compound; case; theory; remark; ΔV_vac relative to the unmodified surface, referenced to the bulk-like potential in the slab interior [eV]
initially adsorbate-free 4H-SiC(11-20) bearing 3.7 adsorbed HCl per nm²; 1.07 nm² cell; rev-vdW-DF2//r2SCAN+rVV10; r2SCAN+rVV10 missed its lab check on level shifts; 0.22
Ge(111) whose top Ge atoms each carry one H, after 1.6 O per nm² have adsorbed; 1.25 nm² cell; r2SCAN+rVV10; this method missed its lab check on level shifts; 0.15
rearranged OH-bearing amorphous Al2O3 slab with 1.8 Br atoms per nm² in place of OH; 1.11 nm² cell; HSE06//r2SCAN+rVV10; "a rebuilt layer, which a real surface needn't reach; one patch of a glass that a learned potential made"; 1.46